First-principles data

HSEsol predicts that rhombohedral Cu6Si (R-3m) has a near-Fermi-level density of states (DOS, window half-width ≈ 0.2 eV) of 0.214 states/eV per atom.
DFT-PBEsol gives rhombohedral HgCo2RhSc4 (R-3m) ((0001) plane strained biaxially by +1.2%) a near-Fermi-level density of states (DOS, window half-width ≈ 0.2 eV) of 0.651 states/eV per atom, a spin polarisation of the electronic states near the Fermi level of -4.57 %, a maximum local spin moment of 0.482 μB, an E_strained − E_unstrained of 2.651 meV atom⁻¹ and an average in-plane stress (tensile positive) of 2.076 GPa.
DFT-r2SCAN gives hexagonal ZnCuAs (P6_3mc) (under biaxial strain of -4.5% in the (11-20) plane, other dimensions fixed) a near-Fermi-level density of states (DOS, window half-width ≈ 0.2 eV) of 0.055 states/eV per atom, an E_strained − E_unstrained of 46.04 meV atom⁻¹ and an average in-plane stress (tensile positive) of -10.01 GPa.
MS-PBEl predicts that rhombohedral NiRuF6 (R-3) has a near-Fermi-level density of states (DOS, window half-width ≈ 0.2 eV) of 0.654 states/eV per atom, a spin polarisation of the electronic states near the Fermi level of -100 % and a maximum local spin moment of 1.766 μB.
optB88-vdW predicts that 6R-TaSe2 (R3m) (at 4.5 GPa) has a near-Fermi-level density of states (DOS, window half-width ≈ 0.2 eV) of 0.571 states/eV per atom.
WC predicts that hexagonal RuZrTi2N4 (P-6m2) has a near-Fermi-level density of states (DOS, window half-width ≈ 0.2 eV) of 0.690 states/eV per atom.
DFT-HSE06 gives cubic Ir3Ru (Pm-3m) a near-Fermi-level density of states (DOS, window half-width ≈ 0.2 eV) of 0.626 states/eV per atom and a mean Fermi velocity ⟨vF⟩ of 8.987 10⁵ m/s.
rev-vdW-DF2 predicts that 1T-TaS2 (P-3m1) (-0.75% uniaxial strain along [11-20]) has a near-Fermi-level density of states (DOS, window half-width ≈ 0.2 eV) of 0.485 states/eV per atom, a mean Fermi velocity ⟨vF⟩ of 5.386 10⁵ m/s, an E_strained − E_unstrained of 0.579 meV atom⁻¹ and a longitudinal stress in uniaxial tension (+) or compression (−) of -1.251 GPa.
vdW-DF-C09 gives tetragonal PtRu (P4/mmm) ([001]–[100] shear strain: +2.25%) a near-Fermi-level density of states (DOS, window half-width ≈ 0.2 eV) of 1.369 states/eV per atom, a mean Fermi velocity ⟨vF⟩ of 4.746 10⁵ m/s, an E_strained − E_unstrained of 4.952 meV atom⁻¹ and a stress in shear of 4.769 GPa.
DFT (LDA) predicts that trigonal InAlPBi (P3m1) has a near-Fermi-level density of states (DOS, window half-width ≈ 0.2 eV) of 0.243 states/eV per atom and a mean Fermi velocity ⟨vF⟩ of 3.481 10⁵ m/s.
DFT-PBEsol gives rhombohedral ZrSrSb2 (R-3m) a near-Fermi-level density of states (DOS, window half-width ≈ 0.2 eV) of 0.246 states/eV per atom and a mean Fermi velocity ⟨vF⟩ of 5.973 10⁵ m/s.
WC predicts that tetragonal Al5SiS4 (I4/m) has a near-Fermi-level density of states (DOS, window half-width ≈ 0.2 eV) of 0.253 states/eV per atom.
DFT (LDA) gives orthorhombic RhCoFeV (Pmmm) a near-Fermi-level density of states (DOS, window half-width ≈ 0.2 eV) of 0.892 states/eV per atom, a mean Fermi velocity ⟨vF⟩ of 3.285 10⁵ m/s, a spin polarisation of the electronic states near the Fermi level of -15.49 % and a maximum local spin moment of 1.374 μB.
DFT-HSE06 predicts that tetragonal Al2Au2Y (I4/mmm) has a near-Fermi-level density of states (DOS, window half-width ≈ 0.2 eV) of 0.385 states/eV per atom.
DFT-PBEsol predicts that hexagonal BaSi2 (P6/mmm) has a near-Fermi-level density of states (DOS, window half-width ≈ 0.2 eV) of 0.573 states/eV per atom and a mean Fermi velocity ⟨vF⟩ of 5.517 10⁵ m/s.
DFT-HSE06 predicts that Mn3Pt2Fe3 (R-3m) (at 3 GPa) (remark: not the ground state; doubtful: the run may have ended in a false, metastable or unconverged electronic or spin state) has a near-Fermi-level density of states (DOS, window half-width ≈ 0.2 eV) of 0.206 states/eV per atom, a spin polarisation of the electronic states near the Fermi level of 30.13 % and a maximum local spin moment of 3.899 μB.
DFT-r2SCAN gives tetragonal Au2MnSc (P4/mmm) (lattice parameters set to ScMnPt2 values) a near-Fermi-level density of states (DOS, window half-width ≈ 0.2 eV) of 0.609 states/eV per atom, a mean Fermi velocity ⟨vF⟩ of 5.661 10⁵ m/s, a spin polarisation of the electronic states near the Fermi level of -20.60 % and a maximum local spin moment of 3.847 μB.
DFT-PBEsol predicts that tetragonal Pb7Si (P-4m2) (remark: doubtful) has a near-Fermi-level density of states (DOS, window half-width ≈ 0.2 eV) of 0.300 states/eV per atom.
r2SCAN+rVV10 gives tetragonal Pd5NiSi3 (I-4m2) a near-Fermi-level density of states (DOS, window half-width ≈ 0.2 eV) of 0.445 states/eV per atom.
r2SCAN-L gives hexagonal Al3PdRh2Zr3 (P-62m) a near-Fermi-level density of states (DOS, window half-width ≈ 0.2 eV) of 0.492 states/eV per atom.
r2SCAN+SOC predicts that tetragonal Al3Ru2 (I4/mmm) (external pressure of 2.5 GPa) has a near-Fermi-level density of states (DOS, window half-width ≈ 0.2 eV) of 0.233 states/eV per atom.
DFT-PBEsol gives monoclinic Nb4TiN5 (C2/m) (external pressure of 3 GPa) a near-Fermi-level density of states (DOS, window half-width ≈ 0.2 eV) of 0.409 states/eV per atom.
DFT-r2SCAN gives cubic Cu3W (Fm-3m) a near-Fermi-level density of states (DOS, window half-width ≈ 0.2 eV) of 0.571 states/eV per atom and a mean Fermi velocity ⟨vF⟩ of 3.594 10⁵ m/s.
DFT-PBEsol predicts that tetragonal Sc2InBSb4 (P-4m2) has a near-Fermi-level density of states (DOS, window half-width ≈ 0.2 eV) of 0.324 states/eV per atom.
DFT-PBEsol gives tetragonal Mg3Au4Mn (I4/mmm) a near-Fermi-level density of states (DOS, window half-width ≈ 0.2 eV) of 0.342 states/eV per atom, a spin polarisation of the electronic states near the Fermi level of -13.62 %, a maximum local spin moment of 3.811 μB, a magnetocrystalline anisotropy K per atom (K > 0 for an easy axis) of -0.176 meV atom⁻¹, a magnetocrystalline anisotropy constant K (K > 0 for an easy axis) of -1.679 MJ/m³ and an orbital moment of the most magnetic element of -0.034 μB.
DFT-PBEsol predicts that rhombohedral Al2Ga3PSb4 (R3m) (-2.4% uniaxial strain parallel to [11-20]) has a near-Fermi-level density of states (DOS, window half-width ≈ 0.2 eV) of 0.028 states/eV per atom, an E_strained − E_unstrained of 4.068 meV atom⁻¹ and a longitudinal stress in uniaxial tension (+) or compression (−) of -2.012 GPa.
r2SCAN+SOC predicts that AuCu2Hg (I-4m2) has a near-Fermi-level density of states (DOS, window half-width ≈ 0.2 eV) of 0.282 states/eV per atom and a mean Fermi velocity ⟨vF⟩ of 11.90 10⁵ m/s.
HSEsol gives cubic ZrLa (Pm-3m) (lattice parameters set to LaIn values) a near-Fermi-level density of states (DOS, window half-width ≈ 0.2 eV) of 1.044 states/eV per atom and a mean Fermi velocity ⟨vF⟩ of 3.490 10⁵ m/s.
rSCAN predicts that tetragonal Co2PtGe2 (P4/mbm) has a near-Fermi-level density of states (DOS, window half-width ≈ 0.2 eV) of 0.617 states/eV per atom.
v2-sregTM predicts that hexagonal InTi4SiN2 (P-6m2) has a near-Fermi-level density of states (DOS, window half-width ≈ 0.2 eV) of 0.523 states/eV per atom.
MS-B86bl gives cubic PdErAs (F-43m) a near-Fermi-level density of states (DOS, window half-width ≈ 0.2 eV) of 2.467 states/eV per atom, a mean Fermi velocity ⟨vF⟩ of 0.430 10⁵ m/s, a spin polarisation of the electronic states near the Fermi level of -95.51 % and a maximum local spin moment of 2.776 μB.
r2SCAN+D3(BJ) gives ZrSc2Pt3Zn3 (Amm2) a near-Fermi-level density of states (DOS, window half-width ≈ 0.2 eV) of 0.703 states/eV per atom.